Calculated properties

We ran r2SCAN+rVV10 on BaSr2Pt (Cmcm) and found that its electrons per atom (filled shells, Ba 5p) is 6.0, its band centre from the Fermi level (filled shells, Ba 5p) is -14.21 eV, its electrons per atom (filled shells, Pt 5d) is 9.5 and its band centre from the Fermi level (filled shells, Pt 5d) is -2.94 eV.
When PtAu2Bi6 (P-31m) is calculated with r2SCAN+rVV10, the electrons per atom (filled shells, Pt 5d) is 9.0, the band centre from the Fermi level (filled shells, Pt 5d) is -3.34 eV, the electrons per atom (filled shells, Au 5d) is 9.6, the band centre from the Fermi level (filled shells, Au 5d) is -5.16 eV, the electrons per atom (filled shells, Bi 6s) is 1.9 and the band centre from the Fermi level (filled shells, Bi 6s) is -11.00 eV.
When Pd4Se (P-421c) is calculated with r²SCAN, the electrons per atom (filled shells, Pd 4d) is 9.3, the band centre from the Fermi level (filled shells, Pd 4d) is -2.53 eV, the electrons per atom (filled shells, Se 4p) is 4.1 and the band centre from the Fermi level (filled shells, Se 4p) is -6.03 eV.
We ran r2SCAN+rVV10 on rock salt NdTe and found that its electrons per atom (filled shells, Nd 5d) is 2.3, its electrons per atom (filled shells, Te 5s) is 1.6, its band centre from the Fermi level (filled shells, Te 5s) is -12.62 eV, its electrons per atom (filled shells, Te 5p) is 4.4 and its band centre from the Fermi level (filled shells, Te 5p) is -4.33 eV.
When CaLa2Sc (R-3m) is calculated with r²SCAN, the electrons per atom (filled shells, La 5d) is 2.6, the band centre from the Fermi level (filled shells, La 5d) is -0.91 eV, the electrons per atom (filled shells, La 4f) is 0.1, the band centre from the Fermi level (filled shells, La 4f) is -0.53 eV, the electrons per atom (filled shells, Sc 3d) is 1.6 and the band centre from the Fermi level (filled shells, Sc 3d) is -0.72 eV.
We ran r2SCAN+rVV10 on TlAc4I5 (C2/m) and found that its electrons per atom (filled shells, Tl 6s) is 1.2, its band centre from the Fermi level (filled shells, Tl 6s) is -6.77 eV, its electrons per atom (filled shells, Tl 6p) is 2.4, its band centre from the Fermi level (filled shells, Tl 6p) is -1.32 eV, its electrons per atom (filled shells, Ac 6d) is 2.1 and its electrons per atom (filled shells, Ac 5f) is 0.3.
We ran r²SCAN on LuNi2Ge2 (I4/mmm) and found that its electrons per atom (filled shells, Ge 4s) is 1.3, its band centre from the Fermi level (filled shells, Ge 4s) is -9.58 eV, its electrons per atom (filled shells, Ge 4p) is 3.1 and its band centre from the Fermi level (filled shells, Ge 4p) is -3.85 eV.
We ran r²SCAN on HfNbZn (Amm2) and found that its electrons per atom (filled shells, Hf 5d) is 3.3, its band centre from the Fermi level (filled shells, Hf 5d) is -1.69 eV, its electrons per atom (filled shells, Nb 4d) is 4.6, its band centre from the Fermi level (filled shells, Nb 4d) is -1.50 eV, its electrons per atom (filled shells, Zn 3d) is 9.9 and its band centre from the Fermi level (filled shells, Zn 3d) is -7.13 eV.
When CsNaLaCl5 (C2/c) is calculated with r2SCAN+rVV10, the electrons per atom (filled shells, Cs 5p) is 6.0, the band centre from the valence band top (filled shells, Cs 5p) is -5.59 eV, the electrons per atom (filled shells, La 5d) is 1.5, the electrons per atom (filled shells, La 4f) is 0.2, the band centre from the valence band top (filled shells, La 4f) is -0.58 eV and the electrons per atom (filled shells, Cl 3p) is 5.6.
When MgAgAu2Zn2 (P-3m1) is calculated with r²SCAN, the electrons per atom (filled shells, Ag 4d) is 9.9, the band centre from the Fermi level (filled shells, Ag 4d) is -5.17 eV, the electrons per atom (filled shells, Au 5d) is 9.8, the band centre from the Fermi level (filled shells, Au 5d) is -5.03 eV, the electrons per atom (filled shells, Zn 3d) is 10 and the band centre from the Fermi level (filled shells, Zn 3d) is -7.70 eV.
We ran r2SCAN+rVV10 on CeY2I6 (C2/m) and found that its electrons per atom (filled shells, Ce 5d) is 2.2, its electrons per atom (filled shells, Ce 4f) is 1.3, its band centre from the valence band top (filled shells, Ce 4f) is -0.09 eV, its electrons per atom (filled shells, Y 4d) is 2.0, its electrons per atom (filled shells, I 5p) is 5.2 and its band centre from the valence band top (filled shells, I 5p) is -4.14 eV.
When Sc2FeRuRh4B2 (P4/mbm) is calculated with r²SCAN, the electrons per atom (filled shells, Sc 3d) is 1.7, the band centre from the Fermi level (filled shells, Sc 3d) is -2.74 eV, the electrons per atom (filled shells, Fe 3d) is 6.4, the band centre from the Fermi level (filled shells, Fe 3d) is -3.89 eV, the electrons per atom (filled shells, Ru 4d) is 7.3 and the band centre from the Fermi level (filled shells, Ru 4d) is -3.07 eV.